## CdZn3Te2Se2 (Pmm2)
DFT-HSE06 results
density: 5.465 g/cm^3
nearest-neighbor distance averaged over all atoms: 2.558 angstrom
unit cell dimension a: 4.249 angstrom
unit-cell parameter b: 8.567 angstrom
length of lattice vector c: 6.025 angstrom
mean separation ⟨d⟩ between selenium and its 4 closest neighbors: 2.550 angstrom

## Cu2Al2Te3Se (C2)
DFT-HSE06 results
density: 5.102 g/cm^3
nearest-neighbor distance averaged over all atoms: 2.506 angstrom
unit cell dimension a: 13.13 angstrom
unit-cell parameter b: 5.970 angstrom
length of lattice vector c: 5.961 angstrom
angle between the a and c axes of the conventional cell: 116.4 deg

## K2SnGeBr6 (R3)
DFT-PBEsol results
density: 3.687 g/cm^3
nearest-neighbor distance averaged over all atoms: 2.887 angstrom
unit cell dimension a: 7.758 angstrom
length of lattice vector c: 19.41 angstrom
⟨d⟩ from the K site to its 6 NNs: 3.350 angstrom

## Ga2Ge2TeS (P2/m)
rVV10 results
density: 4.678 g/cm^3
nearest-neighbor distance averaged over all atoms: 2.479 angstrom
unit cell dimension a: 6.889 angstrom
unit-cell parameter b: 4.027 angstrom
length of lattice vector c: 11.73 angstrom
angle between the a and c axes of the conventional cell: 104.2 deg

## CoPt (P4/nmm)
DFT-PBEsol results
density: 16.36 g/cm^3
nearest-neighbor distance averaged over all atoms: 2.522 angstrom
unit cell dimension a: 2.667 angstrom
length of lattice vector c: 7.252 angstrom
⟨d⟩ from the Co site to its 12 NNs: 2.570 angstrom
experimental value: CoPt (P4/mmm): density = 15.5 g/cm³ (equiatomic permanent-magnet alloy)

## ScZrZn2 (Amm2)
DFT-PBEsol results
density: 6.066 g/cm^3
nearest-neighbor distance averaged over all atoms: 2.706 angstrom
unit cell dimension a: 4.210 angstrom
unit-cell parameter b: 3.269 angstrom
length of lattice vector c: 10.62 angstrom
⟨d⟩ from the Sc site to its 13 NNs: 3.052 angstrom

## ZrTi2Os3 (P-3m1)
DFT-PBEsol results
density: 13.69 g/cm^3
nearest-neighbor distance averaged over all atoms: 2.662 angstrom
unit cell dimension a: 4.417 angstrom
length of lattice vector c: 5.438 angstrom
mean separation ⟨d⟩ between titanium and its 8 closest neighbors: 2.703 angstrom
mean separation ⟨d⟩ between zirconium and its 8 closest neighbors: 2.723 angstrom

## ZrSn7O16 (P1)
DFT-r2SCAN results
density: 7.410 g/cm^3
nearest-neighbor distance averaged over all atoms: 2.072 angstrom
unit cell dimension a: 5.083 angstrom
unit-cell parameter b: 5.181 angstrom
length of lattice vector c: 10.03 angstrom
mean separation ⟨d⟩ between zirconium and its 7 closest neighbors: 2.160 angstrom

## GaAl3N4 (P-4m2)
DFT-r2SCAN results
density: 4.025 g/cm^3
nearest-neighbor distance averaged over all atoms: 1.898 angstrom
unit cell dimension a: 3.115 angstrom
length of lattice vector c: 8.789 angstrom
⟨d⟩ from the N site to its 4 NNs: 1.906 angstrom

## Sc2HfN (Immm)
DFT-PBEsol results
density: 6.683 g/cm^3
nearest-neighbor distance averaged over all atoms: 2.200 angstrom
unit cell dimension a: 3.247 angstrom
unit-cell parameter b: 4.364 angstrom
length of lattice vector c: 9.903 angstrom
⟨d⟩ from the Hf site to its 2 NNs: 2.182 angstrom

## PbGe2S2Se (Cmc21)
DFT-HSE06 results
density: 5.069 g/cm^3
nearest-neighbor distance averaged over all atoms: 2.524 angstrom
unit cell dimension a: 17.50 angstrom
unit-cell parameter b: 6.189 angstrom
length of lattice vector c: 5.995 angstrom
⟨d⟩ from the Ge site to its 6 NNs: 3.056 angstrom

## NaIrS2 (R-3m)
DFT-r2SCAN results
density: 6.532 g/cm^3
nearest-neighbor distance averaged over all atoms: 2.516 angstrom
unit cell dimension a: 3.645 angstrom
length of lattice vector c: 18.52 angstrom
⟨d⟩ from the Na site to its 6 NNs: 2.852 angstrom

## Cs2CuInCl6 (Fm-3m)
DFT-r2SCAN results
density: 4.079 g/cm^3
nearest-neighbor distance averaged over all atoms: 2.761 angstrom
unit cell dimension a: 10.23 angstrom
⟨d⟩ from the Cu site to its 6 NNs: 2.545 angstrom

## Cd4Cl3FAt4 (I-42m)
HSE06+D3 results
density: 6.616 g/cm^3
nearest-neighbor distance averaged over all atoms: 2.732 angstrom
unit cell dimension a: 6.152 angstrom
length of lattice vector c: 18.77 angstrom
avg. 1NN shell distance (Cd site): 2.403 angstrom

## SrZrSeO6 (P312)
DFT-r2SCAN results
density: 4.673 g/cm^3
nearest-neighbor distance averaged over all atoms: 1.923 angstrom
unit cell dimension a: 5.253 angstrom
length of lattice vector c: 5.261 angstrom
⟨d⟩ from the Se site to its 6 NNs: 1.809 angstrom

## hcp scandium (P63/mmc)
DFT-PBEsol results
density: 3.158 g/cm^3
nearest-neighbor distance averaged over all atoms: 3.168 angstrom
unit cell dimension a: 3.277 angstrom
length of lattice vector c: 5.082 angstrom
mean separation ⟨d⟩ between scandium and its 12 closest neighbors: 3.223 angstrom
experimental value: density = 3 g/cm³ (298 K), a = 3.309, c = 5.273 Å (α)

## CuYSe2 (P3m1)
DFT-r2SCAN results
density: 4.741 g/cm^3
nearest-neighbor distance averaged over all atoms: 2.575 angstrom
unit cell dimension a: 4.234 angstrom
⟨d⟩ from the Y site to its 4 NNs: 2.708 angstrom
experimental value: CuYSe2 (trigonal, P-3): density = 5.57 g/cm³ (X-ray)

## YTa3Al8 (R3m)
DFT-r2SCAN results
density: 7.053 g/cm^3
nearest-neighbor distance averaged over all atoms: 2.704 angstrom
unit cell dimension a: 5.185 angstrom
length of lattice vector c: 25.72 angstrom
⟨d⟩ from the Ta site to its 16 NNs: 3.073 angstrom

## MgScCu3Ag (R3m)
DFT-r2SCAN results
density: 6.564 g/cm^3
nearest-neighbor distance averaged over all atoms: 2.661 angstrom
unit cell dimension a: 5.014 angstrom
length of lattice vector c: 12.82 angstrom
mean separation ⟨d⟩ between copper and its 6 closest neighbors: 2.532 angstrom
mean separation ⟨d⟩ between silver and its 6 closest neighbors: 2.581 angstrom

## InGaAlSb3 (Pmm2)
DFT-r2SCAN results
density: 5.140 g/cm^3
nearest-neighbor distance averaged over all atoms: 2.694 angstrom
unit cell dimension a: 4.445 angstrom
unit-cell parameter b: 13.35 angstrom
length of lattice vector c: 6.281 angstrom
⟨d⟩ from the Sb site to its 4 NNs: 2.724 angstrom

## SrCa2Cu (P4mm)
DFT-r2SCAN results
density: 2.795 g/cm^3
nearest-neighbor distance averaged over all atoms: 3.307 angstrom
unit cell dimension a: 3.760 angstrom
length of lattice vector c: 9.721 angstrom
⟨d⟩ from the Cu site to its 8 NNs: 3.186 angstrom

## BaPdP (P63/mmc)
DFT-PBEsol results
density: 6.472 g/cm^3
nearest-neighbor distance averaged over all atoms: 2.721 angstrom
unit cell dimension a: 4.158 angstrom
length of lattice vector c: 9.414 angstrom
⟨d⟩ from the Pd site to its 3 NNs: 2.401 angstrom

## Ta2HfMoP4 (Pmm2)
DFT-r2SCAN results
density: 9.884 g/cm^3
nearest-neighbor distance averaged over all atoms: 2.522 angstrom
unit cell dimension a: 3.300 angstrom
unit-cell parameter b: 6.661 angstrom
length of lattice vector c: 5.810 angstrom
⟨d⟩ from the Hf site to its 6 NNs: 2.586 angstrom

## ScAu2NiB (P4/mmm)
DFT-r2SCAN results
density: 11.19 g/cm^3
nearest-neighbor distance averaged over all atoms: 2.258 angstrom
unit cell dimension a: 4.347 angstrom
length of lattice vector c: 3.991 angstrom
⟨d⟩ from the Au site to its 2 NNs: 2.174 angstrom

## CuInAu2Sn2 (R3m)
DFT-r2SCAN results
density: 10.10 g/cm^3
nearest-neighbor distance averaged over all atoms: 2.732 angstrom
unit cell dimension a: 4.535 angstrom
length of lattice vector c: 22.42 angstrom
⟨d⟩ from the Cu site to its 10 NNs: 2.985 angstrom

## Mg4LaCd (P4/mmm)
DFT-r2SCAN results
density: 3.911 g/cm^3
nearest-neighbor distance averaged over all atoms: 3.115 angstrom
unit cell dimension a: 3.542 angstrom
length of lattice vector c: 11.80 angstrom
⟨d⟩ from the Cd site to its 8 NNs: 3.006 angstrom

## RhZnAl4 (I41/amd)
DFT-r2SCAN results
density: 4.508 g/cm^3
nearest-neighbor distance averaged over all atoms: 2.521 angstrom
unit cell dimension a: 5.894 angstrom
length of lattice vector c: 11.71 angstrom
⟨d⟩ from the Rh site to its 8 NNs: 2.508 angstrom

## SrErAu2Ga2 (P-3m1)
DFT-PBEsol results
density: 9.832 g/cm^3
nearest-neighbor distance averaged over all atoms: 2.825 angstrom
unit cell dimension a: 4.545 angstrom
length of lattice vector c: 7.442 angstrom
⟨d⟩ from the Er site to its 12 NNs: 3.046 angstrom

## CuZn3 (I4/mmm)
DFT-r2SCAN results
density: 8.237 g/cm^3
nearest-neighbor distance averaged over all atoms: 2.628 angstrom
unit cell dimension a: 3.717 angstrom
length of lattice vector c: 7.580 angstrom
⟨d⟩ from the Cu site to its 12 NNs: 2.645 angstrom

## Cs2NaZnF6 (Fm-3m)
DFT-r2SCAN results
density: 4.722 g/cm^3
nearest-neighbor distance averaged over all atoms: 2.232 angstrom
unit cell dimension a: 8.700 angstrom
⟨d⟩ from the Cs site to its 12 NNs: 3.083 angstrom

## ScRhZn4 (F-43m), -1.2% uniaxial strain parallel to [001]
DFT-r2SCAN results
density: 7.954 g/cm^3
nearest-neighbor distance averaged over all atoms: 2.592 angstrom
minimum distance from Sc to its nearest neighbors: 2.886 angstrom
maximum first-shell Sc–neighbour separation r_max: 3.028 angstrom
avg. transverse strain ε_T: 0.282 %

## perovskite magnesium metagermanate
DFT-r2SCAN results
density: 5.252 g/cm^3
nearest-neighbor distance averaged over all atoms: 1.919 angstrom
unit cell dimension a: 5.130 angstrom
unit-cell parameter b: 7.228 angstrom
length of lattice vector c: 4.943 angstrom
⟨d⟩ from the Ge site to its 6 NNs: 1.898 angstrom
experimental value: MgGeO3 (ilmenite, R-3): density = 4.97 g/cm³